When V_O with added H near the a-ZrO2/a-SiO2 interface (in the amorphous ZrO2, 0.3 Å away from interface 1) is calculated with r2SCAN meta-GGA (remark: one site in one model; the passivant doesn't stay bonded at the defect; this method missed its lab check), the O-H bond length, charge state +3 is 0.977 Å, the harmonic O–H stretching wavenumber in charge state +3 is 3495 cm-1, the anharmonically corrected O-H stretching frequency, q = +3 is 3248 cm-1, the harmonic vibrational frequency of the O-D stretch, charge +3 is 2545 cm-1 and the O-D stretch frequency including anharmonicity, defect charge +3 is 2414 cm-1.
We ran r2SCAN meta-GGA on interstitial H near the a-HfO2/a-In2O3 interface (on the a-HfO2 side, 3.4 Å from interface 1, bonds: 1 O at charge +1, 2 Hf at charge -1) (remark: one site in one model; one charge is only metastable; its depth differs with its charge; the same calculation in HSE06 missed its lab check) and found that its +1/0 trap level above the valence band edge of amorphous In2O3 is 4.64 eV.
We ran DFT (PBEsol) on Ru substituting for Sc at the Σ3 (112)[1-10] symmetric tilt grain boundary in L12 Al3Sc (one solute atom per 1.64 nm²) (remark: not checked against measurements) and found that its lowest segregation energy, referenced to a substitutional site in bulk Al3Sc (negative values favour segregation) is -1.40 eV.
When Ca(Al)–V(N) in AlN (charge -1, spin 1/2, about C1 symmetry, nucleus: Al with 3 N at 1.88 to 1.94 Å, 3.17 Å from the atom with the most spin) is calculated with DD-PBE0 on HSE06 geometries (remark: the isotropic part lacks core polarization), the isotropic ²⁷Al HFCC is 118 MHz and the axial part b of the aluminum-27 hyperfine interaction (A∥ = A_iso + 2b) is 11.4 MHz.
We ran r2SCAN molecular dynamics on one impact of a neutral 50 eV Ar atom on monoclinic HfO2(-111) hydroxylated with 2.3 nm⁻² terminal and 2.3 nm⁻² bridging OH, then with 4.6 nm⁻² of the OH exchanged for F (perpendicular incidence, target point 0.1 Å from the highest Hf, line 1.88 Å from F lying 0.6 Å above the top and 0.10 Å from Hf lying 0.4 Å below the top, substrate at 0 K, depth zero at the host's highest atom and negative above it) (remark: the pseudopotentials make the closest collision's repulsion too high; one trajectory, not a mean) and found that its change in potential energy ΔU at t = 26.8 fs is 13.37 eV, its change in potential energy ΔU at t = 33.7 fs is 3.36 eV, its change in potential energy ΔU at t = 40.1 fs is 5.44 eV, its change in potential energy ΔU at t = 46.4 fs is 6.92 eV, its change in potential energy ΔU at t = 86.7 fs is 17.76 eV and its change in potential energy ΔU at t = 422.5 fs is 12.09 eV.
We ran HSE06 hybrid DFT on V_O defect in the interface region of SiO2 on Ge(001) (0.4 Å into the Ge from interface 2, at a site bonded to 2 Ge) (remark: one site in one model; this method missed its lab check) and found that its isotropic hyperfine coupling constant A_iso of the 73Ge nucleus with the most spin density, charge state -1 is -140.1 MHz.
We ran LAK on r2SCAN geometries on an O atom (bonded to 2 In, 1 Ga and 1 Zn; 3.63 Å from the defect) at interstitial H (charge +1; as a hydroxyl; nearest metals Ga at 2.4 Å, In at 2.5 Å, Zn at 2.6 Å, Zn at 2.7 Å and In at 3.2 Å) in non-crystalline In–Ga–Zn oxide with [In]:[Ga]:[Zn] = 2:1:3 (remark: such values missed their lab check; a learned potential made the glass; includes a lasting rearrangement of the glass) and found that its ¹⁷O quadrupole coupling C_Q (eQV_zz/h) is 2.34 MHz.
We ran ωB97M-V//ωB97X-D3(BJ) on the protolytic elimination of HCl from HfCl4 + CH3CH2OH to form Hf(CH3CH2O)Cl3 in the gas phase (remark: this method missed its lab check on transition metals' reaction enthalpies) and found that its enthalpy change of the reaction at 298 K is -9.3 kJ mol⁻¹, its Gibbs free energy of the products relative to the reactants at 100 °C and 1 bar is -8.6 kJ mol⁻¹, its Gibbs free energy of the products relative to the reactants at 200 °C and 1 bar is -7.7 kJ mol⁻¹, its Gibbs free energy of the products relative to the reactants at 300 °C and 1 bar is -6.7 kJ mol⁻¹ and its Gibbs free energy of the products relative to the reactants at 400 °C and 1 bar is -5.8 kJ mol⁻¹.